Computed values

β-Sn in I41/amd, (001) surface, 6.3 Å film / GGA-PBEsol (remark: doubtful) / electronic density of states near the Fermi level (within about 0.2 eV) 0.557 states/eV per atom
(0001)-oriented hcp Ti surface, 4.6 Å slab / GGA-PBEsol / electronic density of states near the Fermi level (within about 0.2 eV) 1.976 states/eV per atom
MnP-type RhGe / GGA-PBE / electronic density of states near the Fermi level (within about 0.2 eV) 0.502 states/eV per atom
(0001)-oriented hexagonal GaCo<sub>3</sub> surface in P6<sub>3</sub>/mmc, 4.0 Å slab / GGA-PBEsol / electronic density of states near the Fermi level (within about 0.2 eV) 1.258 states/eV per atom / DOS spin polarization near E<sub>F</sub> -70.40 % / largest local spin magnetic moment μ<sub>spin</sub> 1.561 μB
trigonal Hf<sub>2</sub>CN in P-3m1 / GGA-PBEsol / electronic density of states near the Fermi level (within about 0.2 eV) 0.287 states/eV per atom / average Fermi velocity 5.533 10⁵ m/s
(111)-oriented cubic Cd<sub>3</sub>Pd surface in Pm-3m, 7.2 Å slab / vdW-DF-cx (remark: doubtful) / electronic density of states near the Fermi level (within about 0.2 eV) 0.440 states/eV per atom
Nd2CuO4(1 0 0) surface in I4/mmm, tetragonal, thickness t = 3.9 Å / GGA-PBEsol / electronic density of states near the Fermi level (within about 0.2 eV) 1.766 states/eV per atom / DOS spin polarization near E<sub>F</sub> 97.14 % / largest local spin magnetic moment μ<sub>spin</sub> 2.644 μB
Rh2CdSn in Fm-3m / GGA-PBEsol / electronic density of states near the Fermi level (within about 0.2 eV) 0.615 states/eV per atom / average Fermi velocity 3.794 10⁵ m/s
CuNi3, (111) film, about 8 Å thick, with Co for the outermost Cu / r²SCAN / electronic density of states near the Fermi level (within about 0.2 eV) 0.918 states/eV per atom / DOS spin polarization near E<sub>F</sub> -73.44 % / largest local spin magnetic moment μ<sub>spin</sub> 2.089 μB
(001)-oriented face-centered cubic La surface, 20.4 Å slab / GGA-PBEsol (remark: doubtful) / electronic density of states near the Fermi level (within about 0.2 eV) 1.628 states/eV per atom
Nb2WMo2 in Fmm2, (010) surface, 6.8 Å film / GGA-PBEsol / electronic density of states near the Fermi level (within about 0.2 eV) 1.018 states/eV per atom
TaNbC in P3m1, (11-20) surface, 7.8 Å film / DFT-LDA / electronic density of states near the Fermi level (within about 0.2 eV) 0.620 states/eV per atom
(11-20)-oriented Y<sub>2</sub>C electride surface in R-3m, 3.6 Å slab / GGA-PBE / electronic density of states near the Fermi level (within about 0.2 eV) 0.931 states/eV per atom
(11-20)-oriented rhombohedral VZrC<sub>2</sub> surface in R-3m, 9.3 Å slab / DFT-LDA / electronic density of states near the Fermi level (within about 0.2 eV) 0.489 states/eV per atom
PtSi, (010)-cut slab, ca. 7 Å thick / DFT-LDA / electronic density of states near the Fermi level (within about 0.2 eV) 0.380 states/eV per atom
WP2 in C2/m / GGA-PBEsol / electronic density of states near the Fermi level (within about 0.2 eV) 0.268 states/eV per atom
TiWNi2 in P4/mmm / GGA-PBEsol / electronic density of states near the Fermi level (within about 0.2 eV) 0.923 states/eV per atom / average Fermi velocity 2.973 10⁵ m/s / largest local spin magnetic moment μ<sub>spin</sub> 0.000 μB
monoclinic PdTa<sub>2</sub>S<sub>6</sub> in C2/m, 2D sheet, 2-layer slab / rev-vdW-DF2 / electronic density of states near the Fermi level (within about 0.2 eV) 0.152 states/eV per atom
(100)-oriented C54 TiGe<sub>2</sub> surface in Fddd, 5.1 Å slab / DFT-LDA / electronic density of states near the Fermi level (within about 0.2 eV) 0.509 states/eV per atom
monoclinic VHfSe<sub>4</sub> in C2/m / PBE+D3(BJ) / electronic density of states near the Fermi level (within about 0.2 eV) 0.481 states/eV per atom / DOS spin polarization near E<sub>F</sub> 70.30 % / largest local spin magnetic moment μ<sub>spin</sub> 1.221 μB
Au, (111)-cut slab, t ≈ 12 Å, outermost Au atoms replaced with Cu / WC / electronic density of states near the Fermi level (within about 0.2 eV) 0.330 states/eV per atom
(001)-oriented tetragonal Cu<sub>2</sub>Ni surface in I4/mmm, 15.8 Å slab / PW91 (remark: doubtful) / electronic density of states near the Fermi level (within about 0.2 eV) 0.712 states/eV per atom
(11-20)-oriented hexagonal MoVN<sub>2</sub> surface in P-6m2, 6.9 Å slab / r²SCAN / electronic density of states near the Fermi level (within about 0.2 eV) 0.554 states/eV per atom
(001)-oriented fcc Li surface, 15.1 Å slab / revPBE / electronic density of states near the Fermi level (within about 0.2 eV) 0.516 states/eV per atom
TaSnS4 in P2/m, sheet, 2 layers / DFT-LDA / electronic density of states near the Fermi level (within about 0.2 eV) 0.403 states/eV per atom
(11-20)-oriented rhombohedral Mo<sub>2</sub>N surface in R-3m, 7.3 Å slab / r²SCAN / electronic density of states near the Fermi level (within about 0.2 eV) 0.807 states/eV per atom
(110)-oriented CsCl-type RuSi surface, 10.2 Å slab / optB88-vdW / electronic density of states near the Fermi level (within about 0.2 eV) 0.369 states/eV per atom
TiCrP in P-62m / DFT-LDA / electronic density of states near the Fermi level (within about 0.2 eV) 0.530 states/eV per atom
trigonal MoTaN<sub>2</sub> in P-3m1 / DFT-LDA / electronic density of states near the Fermi level (within about 0.2 eV) 0.395 states/eV per atom / average Fermi velocity 6.122 10⁵ m/s
(100)-oriented tetragonal NbTiSr<sub>2</sub>O<sub>6</sub> surface in I4/m, 11.3 Å slab / GGA-PBE / electronic density of states near the Fermi level (within about 0.2 eV) 0.269 states/eV per atom
(11-20)-oriented trigonal Nb<sub>2</sub>TaHfN<sub>4</sub> surface in P3m1, 4.5 Å slab / GGA-PBEsol / electronic density of states near the Fermi level (within about 0.2 eV) 0.723 states/eV per atom
(100)-oriented monoclinic Ni<sub>4</sub>MoW surface in C2/m, 3.8 Å slab / GGA-PBEsol / electronic density of states near the Fermi level (within about 0.2 eV) 1.873 states/eV per atom